At the HSE level, ZrMnPt (P4/nmm) (remark: not the ground state) shows a net magnetization of 1.59 Bohr magnetons per atom.
At the r2SCAN+SOC level, antiperovskite tetracobalt nitride (biaxially strained by -3% in the (111) plane) shows a net magnetization of 1.33 Bohr magnetons per atom.